According to a mean-field microkinetic model on rev-vdW-DF2 (worse than guessing on published processes), Rh thermal ALD on Rh(100) with Rh(C2H4)2(acac) as precursor and Si2H6 as co-reactant (doses: 10 Pa for 2 s then 100 Pa for 10 s, with 5 s purges, acac: acetylacetonate) (remark: this model missed its lab check; the model has no sink for the precursor's carbon, so any that stays limits growth; no growth of Rh, with solid RhSi favoured; that may be false, as this functional puts deposition too far uphill) has a net Rh growth per cycle (100 °C) of 0.00 atoms/nm², a net Rh growth per cycle (200 °C) of 0.00 atoms/nm², a net Rh growth per cycle (300 °C) of 0.00 atoms/nm² and a net Rh growth per cycle (400 °C) of 0.00 atoms/nm².